{"compound": "VTaO₄", "space_group": "I4₁md", "system": "+1% equibiaxial strain in (001)", "method": "PBEsol", "net moment [μB/atom]": 0.33}
{"compound": "InAl₂As₂Sb", "space_group": "Imm2", "system": "+0.8% axial strain in the [010] direction", "method": "LDA", "energy relative to the unstrained cell [meV/atom]": 0.484, "uniaxial stress, positive in tension [GPa]": 0.736}
{"compound": "3C-silicon carbide", "space_group": "F4̄3m", "method": "PBEsol", "energy of formation [eV/atom]": -0.27, "expt.": "formation enthalpy = -0.338 eV/atom (cubic, beta, 298.15 K)"}
{"compound": "TaNbP2", "space_group": "Imm2", "system": "+0.8% biaxial strain in the (001) plane", "method": "PBE", "volume [Å³/atom]": 16.1}